Simulation summary

CCSD(T)//PBE0-D3(BJ) run on the gas-phase reaction Ba(dmap)2 + H2O → Ba(OH)(dmap) + Hdmap, dmap: 1-dimethylamino-2-propoxo (remark: not checked against measurements; the saddle lies below the separated products; the reactants first form a complex; the barrier from the reactants' complex may be much higher) finished: activation enthalpy at 298 K (one step, from separated reactants) = -74.2 kJ/mol
harmonic transition-state theory on optB88-vdW//rev-vdW-DF2 run on reaction Ru(dmbd)(CO)* → Ru(dmbd)* + CO* on Al-terminated RuAl(100), dmbd: 2,3-dimethylbutadiene (remark: the same calculation in rev-vdW-DF2 missed its lab check on barriers) finished: log10 of the forward rate constant in s⁻¹ (200 °C) = -6.8, log10 of the forward rate constant in s⁻¹ (300 °C) = -3.3, log10 of the forward rate constant in s⁻¹ (400 °C) = -0.9, log10 of the backward rate constant in s⁻¹ (300 °C, per site at unit coverages) = 7.9
r²SCAN+rVV10 run on anti-aligned PtS2 bilayer in the AbC AcB registry, bottom-up stacking notation, uppercase anions, clamped-ion calculation in an external out-of-plane field D/ε0 (up is positive) (remark: not checked against measurements) finished: out-of-plane electronic polarizability per area over ε0 (slope of the potential step against the field) = 9.12 Å
r2SCAN meta-GGA run on amorphous InGaZnO4, O vacancy (charge +1; the missing O was bonded to 1 In, 1 Ga and 2 Zn; nearest metals Ga at 1.9 Å, Zn at 2.2 Å, Zn at 2.3 Å, In at 2.5 Å and Zn at 3.3 Å) (remark: not checked against measurements; a learned potential made the glass; it may ionize in a larger cell; this form is never the stable one in HSE06) finished: standard deviation of the whole ESR pattern from In, Ga and H hyperfine splittings = 71.9 mT, standard deviation of the whole ESR pattern from In, Ga and H hyperfine splittings (without the nucleus that adds most) = 35.8 mT, participation ratio of the spin (as a share of a cell of about 170 atoms) = 0.053
binary-encounter-Bethe (BEB) theory on Hartree-Fock orbitals with an ωB97M-V threshold run on gaseous SiBrI2, name: bromodiiodosilyl radical (remark: not checked against measurements) finished: electron-impact ionization rate coefficient (Maxwellian electrons, kT = 2 eV) = 8.2e-16 m³/s, electron-impact ionization rate coefficient (Maxwellian electrons, kT = 3 eV) = 5.9e-15 m³/s, electron-impact ionization rate coefficient (Maxwellian electrons, kT = 5 eV) = 3.3e-14 m³/s, electron-impact ionization rate coefficient (Maxwellian electrons, kT = 10 eV) = 1.5e-13 m³/s
ωB97M-V//ωB97X-D3(BJ) run on the gas-phase dissociative electron attachment e⁻ + TaF(OH) → Ta(OH) + F⁻ (remark: not checked against measurements; a ground state's spin is unsure) finished: thermochemical threshold energy at 0 K = 3.20 eV
scalar-relativistic r²SCAN run on isolated neutral Nb–Os atom pair, energies in the center-of-mass system, collision at zero impact parameter, lowest state found (remark: not checked against measurements) finished: distance of closest approach (at 300 eV) = 0.943 Å, distance of closest approach (at 1000 eV) = 0.714 Å, distance of closest approach (at 3000 eV) = 0.525 Å
r2SCAN meta-GGA run on GaAs, vacancy-nitrogen pair (V_As–N_As), charge -1, atom: N with 4 Ga at 2.04 to 2.11 Å, part of the defect finished: Bader charge of N (ground state) = -1.35 e